{"formula": "NH-decorated O vacancy near the interface of amorphous HfO2 on a WS2 monolayer", "case": "1.1 Å deep in a-HfO2, measured from interface 1", "xc": "r²SCAN+rVV10", "remark": "one site in one model; the defect moves or rebonds away from this site; a lower structure may be missing; not checked against measurements", "passivation reaction energy (negative if exothermic) exchanging atoms with N2 molecules and H2 molecules (Fermi level at mid-gap of monolayer WS2) [eV]": 0.43, "passivation reaction energy (negative if exothermic) from NH3, releasing H2 (Fermi level at mid-gap of monolayer WS2) [eV]": 1.42}
{"formula": "near-interface Si dangling bond (N3 backbonds) + NH2, Si3N4 on polar GaN", "case": "interface 2, GaN (000-1) (N face)/amorphous Si3N4, d = 1.0 Å into the Si3N4", "xc": "HISS", "remark": "one site in one model; the site was built around H, so may be tight; a lower structure may be missing; not checked against measurements", "reaction energy for passivation exchanging atoms with gas-phase N2 and H2, Fermi level at mid-gap of GaN, exothermic negative [eV]": -1.75, "passivation energy ΔE_pass with NH3 as precursor and 1/2 H2 as by-product (negative = exothermic), EF at midgap of GaN [eV]": -0.52}